Crystal & Symmetry & System & Theory & Remark & Average DOS within approximately ±0.4 eV of the Fermi level [states/eV per atom] \\
\hline
Pt2PdCu3 & P4/mmm & neutral Pd-on-Cu antisite (next to 4 Cu and 8 Pt), 54-atom cell & DFT-PBEsol & - & 1.039 \\
Zr2CuP & Amm2 & Mn substituting for Cu, 1 in 7 & DFT-PBEsol & doubtful: it relaxed to a cell whose proportions differ from the given one's by over 8% & 0.674 \\
B2 IrAl & Pm-3m & As substituting for Ir, 1 in 16 & hybrid DFT (HSE06) & - & 0.186 \\
CoAl$_{4}$ & I4/mmm, no. 139 & Si replacing Al (12-fold site), 1 in 36 & hybrid DFT (HSE06) & - & 0.335 \\
Sr$_{5}$Pt$_{2}$Sn & I4/mcm, no. 140 & Ca replacing Sr (3-fold site), 5% Ca & DFT (r2SCAN) & - & 0.542 \\
TiRh$_{4}$Zn$_{2}$Ge & P4/mmm, no. 123 & neutral Ti-on-Rh antisite, 32-atom cell & hybrid DFT (HSE06) & - & 0.298 \\
Ti3Nb3Ge2Si & P31m & neutral Nb-on-Ti antisite, 27-atom cell & hybrid DFT (HSE06) & - & 0.613 \\
SrCu$_{3}$Ge$_{2}$ & P6$_{3}$/mmc, no. 194 & - & hybrid DFT (HSE06) & - & 0.331 \\
MgScPd4Sn2 & R-3m & neutral Mg-on-Sc antisite, 32-atom cell & DFT (r2SCAN) & - & 0.386 \\
Hf2CrSi2 & P4/mbm & - & hybrid DFT (HSE06) & - & 0.309 \\
MgHfPt$_{14}$ & P4/mmm, no. 123 & neutral Hf-on-Pt antisite (site 1 of 5), 32-atom cell & HSEsol & - & 0.724 \\
TiTe & P4/nmm, no. 129 & neutral interstitial N, 32-atom cell & mBEEF & - & 0.627 \\